Computed values

## Ra₂ThMoO₆ (Fm-3m, #225)
HSE results
volume: 16.3 Å³/atom

## Ba₃CaGeN₄ (P-62c, #190)
r²SCAN results
volume: 23.7 Å³/atom

## Ca₃RuCu₂ (Pnma, #62)
r²SCAN results
volume: 23.8 Å³/atom

## ZnSi₂O₅ (P2₁/c, #14)
r²SCAN results
volume: 13.3 Å³/atom

## Al2ZrN3 (R3m)
r²SCAN results
volume: 11.2 Å³/atom

## Cd17Br32 (R-3m)
r2SCAN+rVV10 results
volume: 28.8 Å³/atom

## TlAsO₃ (R-3, #148)
r²SCAN results
volume: 16.8 Å³/atom

## TiCoGe (Pnma)
r²SCAN results
volume: 13.7 Å³/atom